r2SCAN+rVV10 with HSE06 band edges run on Os(0001)/CaF2(111) stack finished: barrier height ΦBn = 3.98 eV
r2SCAN with HSE06 band edges run on HfN on GaN(0001) (remark: this method failed its lab check) finished: barrier height ΦBn = 0.65 eV, barrier height ΦBp = 2.50 eV
r2SCAN with HSE06 band edges run on c-BN(110)/PdCu interface (remark: this method failed its lab check) finished: barrier height ΦBn = 2.99 eV, barrier height ΦBp = 2.79 eV
r2SCAN+rVV10 with HSE06 band edges run on tetragonal TiAl(110)/cubic Y3Al5O12(100) (remark: this method failed a lab check: a barrier's change between two metals on one substrate) finished: barrier height ΦBn = 1.26 eV, barrier height ΦBp = 4.98 eV